DFT results

the gas-phase dipolar dissociation e⁻ + Al(NCO) → Al⁺ + NCO⁻ + e⁻ was studied in B2GP-PLYP-D3(BJ)//ωB97X-D3(BJ) (remark: not checked against measurements), where its thermodynamic threshold (T = 0 K) equals 7.67 eV.
the gas-phase ion-pair formation e⁻ + Ge(tBu)Cl3 → GeCl3⁻ + tBu⁺ + e⁻ was studied in PBE0-D3(BJ)//ωB97X-D3(BJ) (remark: not checked against measurements), where its thermodynamic threshold (T = 0 K) equals 5.96 eV.